How well do first-principles methods describe YFe2SiC (Cmcm)?

### Band gap
| source | value | notes |
|---|---|---|
| r2SCAN+rVV10 | 0.00 eV | calculated |
| r2SCAN | 0.00 eV | calculated |
| PBEsol | 0.00 eV | calculated |
| experiment | 0 eV | a metal, no gap |